Computed values

Within DFT (PBEsol), a single Zn adatom at an A step (with a square microfacet) of Os(0001) (remark: the same calculation in r2SCAN+rVV10 missed its lab check on barriers) is found to have a diffusion barrier for hops on the terrace above the step of 0.099 eV, an edge-diffusion activation barrier at the lower step edge (hop mechanism) of 0.590 eV, a step-down diffusion barrier via the hopping mechanism, relative to the upper-edge site of 0.051 eV and a ΔEES for the hopping mechanism, ETS(descent) − ETS(terrace) of -0.031 eV.